DFT results

product complex of the gas-phase ligand exchange Sc(N(CH3)2)3 + AlH3 → ScH(N(CH3)2)2 + AlH2(N(CH3)2), singlet by PBE0-D3(BJ)//ωB97X-D3(BJ) (remark: not checked against measurements) => relative enthalpy ΔH at 298 K (isolated reactants taken as zero) -237.2 kJ mol⁻¹
post-reactive complex in the gas-phase abstraction reaction of MoO₂Cl₂ with SiH₃ to give MoO₂Cl and SiH₃Cl, doublet by PBE0-D3(BJ)//ωB97X-D3(BJ) (remark: not checked against measurements) => relative enthalpy ΔH at 298 K (isolated reactants taken as zero) -90.4 kJ mol⁻¹